DFT results

Experiment gives Na3AsS3 (P213) a density of 2.47 g/cm³. Within r²SCAN, Na3AsS3 (space group P213, cubic) is found to have a density of 2.58 g/cm³, an energy above competing phases of -57 meV/atom and a cohesive energy of 3.15 eV/atom.
Hf3Al2N (space group P4132, cubic) was studied in r²SCAN, where its density equals 10.37 g/cm³, its energy above competing phases equals 60 meV/atom, its cohesive energy equals 6.13 eV/atom and its states at Fermi level equals 0.57 per eV per atom.
K2PdF4 (space group C2/m, monoclinic) was studied in r2SCAN+rVV10, where its density equals 3.72 g/cm³, its energy above competing phases equals -24 meV/atom and its cohesive energy equals 3.81 eV/atom.
GdRu2Si (space group Cmcm, orthorhombic) was studied in r²SCAN, where its density equals 8.94 g/cm³, its energy above competing phases equals 40 meV/atom, its cohesive energy equals 5.96 eV/atom and its states at Fermi level equals 0.48 per eV per atom.
Within r²SCAN, Ba4O3 (space group R-3m, rhombohedral) is found to have a density of 5.40 g/cm³, an energy above competing phases of 57 meV/atom, a cohesive energy of 4.70 eV/atom and a states at Fermi level of 0.40 per eV per atom.
Within r2SCAN+rVV10, KYSe2 (space group R-3m, rhombohedral) is found to have a density of 4.16 g/cm³ and a cohesive energy of 4.73 eV/atom.
Within r2SCAN+U, Ba2CrMoO6 (space group I4/mmm, tetragonal) is found to have a density of 6.68 g/cm³ and an energy above competing phases of 14 meV/atom.
ordered Ga1.5Al0.5O3 (space group P-1, triclinic) was studied in r²SCAN, where its density equals 5.42 g/cm³, its energy above competing phases equals 3 meV/atom and its cohesive energy equals 5.30 eV/atom.
Sr3Hg3Sn2 (space group Cmcm, orthorhombic) was studied in r²SCAN, where its density equals 7.57 g/cm³, its energy above competing phases equals 27 meV/atom, its cohesive energy equals 2.29 eV/atom and its states at Fermi level equals 0.38 per eV per atom.
Within r2SCAN+U, Mo4O4(PO4)5 (space group Cc, monoclinic) is found to have a density of 3.21 g/cm³ and an energy above competing phases of 5 meV/atom.
Within r²SCAN, Pd6BiSb (space group Pmma, orthorhombic) is found to have a density of 12.02 g/cm³, an energy above competing phases of 27 meV/atom, a cohesive energy of 3.98 eV/atom and a states at Fermi level of 0.51 per eV per atom.
Within r2SCAN+rVV10, MnRh2O4 (space group Fd-3m) is found to have a density of 6.82 g/cm³, an energy above competing phases of 69 meV/atom and a cohesive energy of 5.06 eV/atom.
Within r²SCAN, Na5GaGe2 (space group P21/m) is found to have a density of 2.62 g/cm³, an energy above competing phases of -32 meV/atom and a cohesive energy of 2.20 eV/atom.
Within r²SCAN, Co4Pd3 (space group R-3m, rhombohedral) (no spin) is found to have a density of 10.72 g/cm³, a cohesive energy of 3.99 eV/atom and a states at Fermi level of 2.30 per eV per atom.
Within r²SCAN, Sr9Ge5 (space group P63/m) is found to have a density of 4.12 g/cm³, an energy above competing phases of 56 meV/atom and a cohesive energy of 3.14 eV/atom.
Experimentally, CsSCN (Pnma) has a density of 2.98 g/cm³ (orthorhombic). CsSCN (space group Pnma, orthorhombic) was studied in r2SCAN+rVV10, where its density equals 3.12 g/cm³, its energy above competing phases equals 9 meV/atom and its cohesive energy equals 4.67 eV/atom.
Experiment gives Mg3TeO6 (rhombohedral Mg3TeO6 type, R-3) a density of 4.47 g/cm³ (X-ray density). Within r²SCAN, Mg3TeO6 (space group P21/c, monoclinic) is found to have a density of 4.76 g/cm³ and a cohesive energy of 4.73 eV/atom.
Within r2SCAN+rVV10, CdTi6N4 (space group Cmcm, orthorhombic) is found to have a density of 5.89 g/cm³, an energy above competing phases of 101 meV/atom, a cohesive energy of 6.03 eV/atom and a states at Fermi level of 0.41 per eV per atom.
ThCu2Ga2 (space group P4/nmm) was studied in r²SCAN, where its density equals 9.39 g/cm³, its energy above competing phases equals -11 meV/atom, its cohesive energy equals 4.36 eV/atom and its states at Fermi level equals 0.39 per eV per atom.
Nb7Fe6 mu phase was studied in r²SCAN, where its density equals 8.37 g/cm³, its energy above competing phases equals 10 meV/atom, its cohesive energy equals 5.63 eV/atom and its states at Fermi level equals 0.72 per eV per atom.
Zn2InGaO5 (space group P63/mmc, hexagonal) was studied in r²SCAN, where its density equals 6.22 g/cm³, its energy above competing phases equals 16 meV/atom and its cohesive energy equals 4.31 eV/atom.
Ni2HfSi (space group Pnma, orthorhombic) was studied in GGA-PBEsol, where its density equals 10.16 g/cm³, its energy above competing phases equals 50 meV/atom and its states at Fermi level equals 0.49 per eV per atom.
Within r²SCAN, Ba8Nb7O24 (space group P-3m1, trigonal) is found to have a density of 6.42 g/cm³, an energy above competing phases of -1 meV/atom, a cohesive energy of 6.50 eV/atom and a states at Fermi level of 0.12 per eV per atom.
Within r²SCAN, FeCu3Al4 (space group P4/mmm, tetragonal) is found to have a density of 5.84 g/cm³, an energy above competing phases of 27 meV/atom, a cohesive energy of 4.06 eV/atom and a states at Fermi level of 0.20 per eV per atom.
Within r2SCAN+rVV10, SmBiS3 (space group P21/m, monoclinic) is found to have a density of 6.43 g/cm³.
Nd5SiTe5 (space group C2/m, monoclinic) was studied in r²SCAN, where its density equals 6.13 g/cm³, its energy above competing phases equals 6 meV/atom and its states at Fermi level equals 0.24 per eV per atom.
Within r²SCAN, ReGe2 (space group Pnma, orthorhombic) is found to have a density of 11.91 g/cm³, an energy above competing phases of 156 meV/atom, a cohesive energy of 4.89 eV/atom and a states at Fermi level of 0.37 per eV per atom.
Within r²SCAN, YRu4Sn6 (space group I-42m, tetragonal) is found to have a density of 8.65 g/cm³, an energy above competing phases of -35 meV/atom, a cohesive energy of 4.74 eV/atom and a states at Fermi level of 0.64 per eV per atom.
Within r²SCAN, K2MgMoO2(PO4)2 (space group P1, triclinic) is found to have a density of 3.09 g/cm³, an energy above competing phases of -7 meV/atom and a cohesive energy of 5.28 eV/atom.
Hf7MoO16 (space group P1, triclinic) was studied in r2SCAN0, where its density equals 9.81 g/cm³ and its energy above competing phases equals 9 meV/atom.
Within r²SCAN, ordered Sn0.75Ge0.25O2 (space group Immm, orthorhombic) is found to have a density of 6.75 g/cm³, an energy above competing phases of 34 meV/atom and a cohesive energy of 4.81 eV/atom.
Within r²SCAN, FeSi3 (space group P21/m, monoclinic) is found to have a density of 4.27 g/cm³, an energy above competing phases of 127 meV/atom, a cohesive energy of 4.75 eV/atom and a states at Fermi level of 0.13 per eV per atom.